Calculated properties

RaSr2PdO5 [Immm], +0.8% uniaxial strain along [010]; DFT-PBEsol; N(E) within ~0.2 eV of EF: 0.416 states/eV per atom; elastic strain energy: 0.429 meV per atom; tension-positive uniaxial stress: 1.292 GPa